DFT results

SbBN₂ [P6̄m2], keeping the AlBN₂ lattice / rev-vdW-DF2 / mean NN distance 1.665 Å / mean bond length between the Sb site and its 3 nearest neighbours 1.665 Å
cadmium gallium oxide CdGa₂O₄ [Fd3̄m], keeping the CdIn₂O₄ lattice / PBE / mean NN distance 2.190 Å / mean bond length between the Ga site and its 6 nearest neighbours 2.165 Å
Tl2ZnTiS4 [C2/m], +3% shear strain between [100] and [010] / PBE / mean NN distance 2.578 Å / d_min(Zn–first shell) 2.431 Å / d_max from Zn to its first coordination shell 2.467 Å
Cd₃Pb intermetallic [R3̄m] / PBE (remark: doubtful) / mean NN distance 3.135 Å / lattice parameter along the a axis 3.420 Å / lattice parameter c 30.27 Å